Calculated properties

[r2SCAN with HSE06 band edges] BiMgVO5 (space group P21/c), V on Mg's site (remark: further charges may be stable): unpaired-spin count for q = +3 = 0.00, unpaired-spin count for q = +2 = 1, unpaired-spin count for q = +1 = 2, unpaired-spin count for q = 0 = 3
[DD-RSH-CAM] thallium bismuth disulfide (TlBiS2) (space group R-3m, rhombohedral), hydrogen interstitial (H(i)): E(+/0) - E_VBM = 0.68 eV, E_CBM - E(+/0) = 0.00 eV
[r2SCAN with HSE06 band edges] ordered PbZr0.5Ti0.5O3 (space group R3m, rhombohedral), oxygen-site nitrogen (N(O)), Wyckoff 9b, (x, y, z) = (0.18, 0.82, 0.8): zero-phonon line for electron capture in charge state 0 = 2.84 eV, Franck–Condon relaxation energy on electron trapping by the 0 charge state = 1.00 eV, average phonon energy for electron capture in charge state 0 = 47 meV, classical NMP barrier (e⁻ capture, initial charge state 0) = 0.85 eV, emission peak energy for radiative electron capture in charge state 0 = 1.84 eV, free-to-bound emission linewidth at 300 K (electron capture in charge state 0) = 0.60 eV
[r2SCAN meta-GGA] Sc2(SeO3)(SeO4)(TeO3) (space group P21/c, monoclinic): dNN(Se–O) = 1.63 Å, dNN(Te–O) = 1.84 Å, dNN(Sc–O) = 1.99 Å
[r2SCAN with HSE06 band edges] Sr2CaBN3 (space group P4/mmm, tetragonal), boron-site beryllium (Be(B)), growth conditions giving the lowest defect formation energy: E_form at the VBM (q = 0) = 0.82 eV, E_form at the VBM (q = -1) = 0.82 eV
[r2SCAN+rVV10 with HSE06 band edges] SbS2 (space group C2/m), S vacancy, site 4i at 0.49 0 0.68, in the growth that favours it most (remark: further charges may be stable): E_form at the VBM (q = +2) = 0.61 eV, E_form at the VBM (q = +1) = 0.34 eV, E_form at the VBM (q = 0) = 0.54 eV, E_form at the VBM (q = -2) = 1.95 eV
[r2SCAN meta-GGA] BaSO4 (space group Pnma), (001) surface, ending in O over O and Ba: computed energy gap at the surface = 6.19 eV
[r2SCAN with HSE06 band edges] olivine-type Mg2SiS4, sulfur antisite on the silicon site (S(Si)): E(2−/4−) - E_VBM = 3.52 eV, E_CBM - E(2−/4−) = 0.51 eV
[r2SCAN+U] ScInW2O8 (space group P-3m1, trigonal), (10-12) surface, top layer a half layer of O, then O: surface relaxation Δz of the outer O atoms (relative to the slab center, outward positive) = 0.03 Å
[r2SCAN+rVV10 with HSE06 band edges] MgZnSe2 (space group R3m), N on Se's site, site 3a at 0 0 0.62, in the growth that favours it most (remark: further charges may be stable): defect formation energy E^f for a mid-gap Fermi level = 1.44 eV
[HSE06 hybrid DFT] Rb2CoF4 (space group I4/mmm, tetragonal), (114) surface, top layer RbF, then a half layer of F and Co, from the bulk band edges: IP = 5.70 eV
[r2SCAN+rVV10] β-stannous selenide (space group Cmcm, orthorhombic), (131) surface, top layer Sn, then Se: surface energy per unit area = 0.35 J m-2